Simulation summary

crystal	system	functional	remark	result
gaseous SbMe2(OSiMe3)	name: dimethyl(trimethylsiloxo)antimony	ωB97X-D3(BJ)	-	centre-to-ligand Sb–C distance 2.127 Å; distance between the antimony and oxygen atoms 1.964 Å; carbon–antimony–carbon angle 94 degrees; θ$_{min}$(C–Sb–O) 93 degrees; max. bond angle C-Sb-O 95 degrees
amorphous In-Ga mixed oxide with a molar In-to-Ga ratio of 1:2	H atom (neighbours Ga at 1.54 Å (which has 3 O), Ga at 2.08 Å (4 O); nearest O at 2.28 and 2.47 Å) at an O vacancy with one H 3.7 Å away (charge 0; as H on metal; the missing O was bonded to 3 Ga; the metals nearest to the vacant site are Ga at 1.7 Å, In at 2.2 Å, In at 2.3 Å, In at 3.0 Å and Ga at 3.4 Å)	LAK on r2SCAN geometries	not checked against measurements; a learned potential made the glass; this form is never the stable one in HSE06	isotropic hyperfine constant A$_{iso}$ of ¹H 9.8 MHz; principal hyperfine parameter A$_{ii}$ of ¹H (smallest in magnitude) 8.2 MHz; principal ¹H hyperfine coupling constant of intermediate magnitude 9.0 MHz; largest-magnitude principal value of the ¹H hyperfine tensor 12.2 MHz